Simulation summary

r2SCAN predicts that interfacial P in the coincidence cell of Cu(111) on Ta-terminated trigonal Ta2N(0001) (solute coverage 1 atom per 0.72 nm², 13:9 coincidence cell, 13.9° rotation, Ta2N strained -1.2% and -1.2%) (remark: not checked against measurements; an idealized interface, with no sites tried inside the Ta2N; the conductor would break within itself first) has a free-surface segregation energy from a substitutional site in bulk Cu (negative if bound) (solute on the Ta2N fracture surface) of -2.37 eV.
r2SCAN predicts that Al segregated at the Σ5 (210)[001] symmetric tilt grain boundary in fcc Cu (solute concentration at the boundary of 1 atom/0.86 nm²) (remark: not checked against measurements) has a free-surface segregation energy from a substitutional site in bulk Cu (negative if bound) (solute at its most stable site on either fracture surface) of -0.10 eV.
r2SCAN predicts that Mg segregant at the N-terminated Cu(111)/WC-type TaN(0001) coincidence interface (solute coverage 1 atom per 0.66 nm², 4:3 coincidence cell, 30° rotation, TaN strained -0.6% and -0.6%) (remark: not checked against measurements; an idealized interface, with no sites tried inside the TaN; the fracture surfaces are metastable) has a free-surface segregation energy from a substitutional site in bulk Cu (negative if bound) (solute on the Cu fracture surface) of -0.60 eV.
r2SCAN+rVV10 predicts that the Cu(111)/double-layer graphene coincidence interface containing Ru (1 solute atom/0.66 nm², supercell matching 12:13 surface cells, rotation θ = 16.1°, ε(graphene) = -1.5%, -1.5%) (remark: not checked against measurements; an idealized interface, with no sites tried inside the graphene) has a free-surface segregation energy from a substitutional site in bulk Cu (negative if bound) (solute on the Cu fracture surface) of 0.17 eV.
r2SCAN predicts that interfacial Zr in the Cu(111)/Ti-TiN(111) coincidence interface (Ti-terminated TiN) (solute coverage 1 atom per 0.66 nm², 4:3 coincidence cell, 30° rotation, TiN strained -2.4% and -2.4%) (remark: not checked against measurements; an idealized interface, with no sites tried inside the TiN; the conductor would break within itself first) has a free-surface segregation energy from a substitutional site in bulk Cu (negative if bound) (solute on the TiN fracture surface) of 0.17 eV.
r2SCAN predicts that Mn at the coincidence-site-lattice interface Cu(111)/bcc Ta(110) (Γ = 1/0.78 atoms/nm², 14:10 interface supercell, twisted by 10.2°, Ta lattice strained 3.1% and -2.7%) (remark: not checked against measurements; an idealized interface, with no sites tried inside the Ta; the conductor would break within itself first) has a free-surface segregation energy from a substitutional site in bulk Cu (negative if bound) (solute on the Cu fracture surface) of -0.11 eV.
r2SCAN gives Al at the coincidence interface of Cu(111) with C-terminated 3C-SiC(-1-1-1) (one solute atom per 0.72 nm², matched at 13:9 surface cells, rotated by 13.9°, SiC strained by -1.4% and -1.4%) (remark: not checked against measurements; an idealized interface, with no sites tried inside the SiC) a free-surface segregation energy from a substitutional site in bulk Cu (negative if bound) (solute on the Cu fracture surface) of -0.16 eV.
r2SCAN predicts that Si at the coincidence interface of Cu(111) with O-terminated α-quartz SiO2(0001) (one solute atom per 0.66 nm², matched at 4:1 surface cells, rotated by 0°, SiO2 strained by 2.8% and 2.8%) (remark: not checked against measurements; an idealized interface, with no sites tried inside the SiO2; the conductor would break within itself first; the bare oxygen-rich face may have a lower form) has a free-surface segregation energy from a substitutional site in bulk Cu (negative if bound) (solute on the Cu fracture surface) of -0.43 eV.